Simulation summary

Calculations on the reaction O-[C4H12NSi]* + HfCp2Me2 → O-Hf(C5H5)2Me* + [C4H12NSi]Me (HfCp2Me2 = bis(cyclopentadienyl)dimethylhafnium) at a full inhibitor layer of bis(dimethylamino)dimethylsilane (bound by SiMe2(NMe2)2 + H* → SiC4H12N* + C2H7N; 1.7 per nm²) on amorphous HfO2 with 6.7 OH per nm² (1.19 nm² cell, gas at 10 Pa) with transition-state theory on HSE06-D3(BJ)//r2SCAN+rVV10 (remark: not checked against measurements; a higher saddle may lie on the way; from a constrained structure, not a true saddle; one patch of a glass that a learned potential made; with estimated vibrations) yield a log10 of the rate constant of the reaction from the adsorbed state in s⁻¹ (250 °C) of -22.7.
Calculations on the reaction [C5H14NSi]* + Hf(MeCp)2Me(OMe) → Me* + [C5H14NSi]Hf(MeCp)2(OMe)* (Hf(MeCp)2Me(OMe) = methoxo(methyl)bis(methylcyclopentadienyl)hafnium) at a full inhibitor layer of (dimethylamino)trimethylsilane (bound by SiMe3(NMe2) → SiC5H14N* + ½ H2; 2.0 per nm²) on bare W(110) (1.48 nm² cell, gas at 10 Pa) with transition-state theory on optB88-vdW//r2SCAN+rVV10 (remark: not checked against measurements; from a constrained structure, not a true saddle; with estimated vibrations) yield a log10 of the rate constant of the reaction from the adsorbed state in s⁻¹ (250 °C) of -10.4.
With transition-state theory on rev-vdW-DF2//r2SCAN+rVV10, we obtain for the reaction O-[C4H12NSi]* + Ru(dmpd)2 → O-Ru(dmpd)* + [C4H12NSi]dmpd (Ru(dmpd)2 = bis(2,4-dimethylpentadienyl)ruthenium) at a full inhibitor layer of bis(dimethylamino)dimethylsilane (bound by SiMe2(NMe2)2 + H* → SiC4H12N* + C2H7N; 2.1 per nm²), less one molecule per cell, on amorphous SiO2 with 4.1 OH per 100 Å² of surface (1.45 nm² cell, gas at 10 Pa) (remark: not checked against measurements; from a constrained structure, not a true saddle; one patch of a glass that a learned potential made; the reference layer relaxed to a lower form; the slab has a lower form; with estimated vibrations) a log10 of the rate constant of the reaction from the adsorbed state in s⁻¹ (250 °C) of -31.2.
Calculations on the reaction O-H* + MoCl5 → O-MoCl4* + HCl at a full inhibitor layer of isopropanol (bound by iPrOH + OH* → C3H7O* + H2O; 3.6 per nm²), less one molecule per cell, on amorphous Al2O3 with 7.2 OH per nm² (1.11 nm² cell, gas at 10 Pa) with transition-state theory on optB88-vdW//r2SCAN+rVV10 (remark: not checked against measurements; one patch of a glass that a learned potential made; the slab has a lower form; with estimated vibrations) yield a log10 of the rate constant of the reaction from the adsorbed state in s⁻¹ (400 °C) of 7.6.
Calculations on the reaction Ru(dmbd)(CO)3 → Ru(dmbd)(CO)2* + CO* (Ru(dmbd)(CO)3 = tricarbonyl(2,3-dimethylbutadiene)ruthenium) at a full inhibitor layer of pyridine (bound by pyridine → pyridine*; 2.5 per nm²) on clean (0001) surface of ruthenium (1.57 nm² cell, gas at 10 Pa) with transition-state theory on optB88-vdW//r2SCAN+rVV10 (remark: not checked against measurements; from a constrained structure, not a true saddle; other bonds change too; the inhibitors move aside, over an unknown barrier; the rate leaves out the wait in a deeper state, so may be far too fast; the top may be a constrained point on the way into the layer; with estimated vibrations) yield a log10 of the rate constant of the reaction from the adsorbed state in s⁻¹ (250 °C) of -2.0.
With transition-state theory on optB88-vdW//r2SCAN+rVV10, we obtain for the reaction Mo(CO)5* + H2 → Mo(CO)4(H2)* + CO on β-Si3N4(0001) with 6.0 OH and 6.0 NH per nm², carrying the product of Mo(CO)6 → Mo(CO)5* + CO (1.50 nm² cell, gas at 10 Pa) (remark: not checked against measurements; the ligand could probably leave far faster unaided; the slab has a lower form) a log10 of the rate constant of the reaction from the adsorbed state in s⁻¹ (250 °C) of 2.9.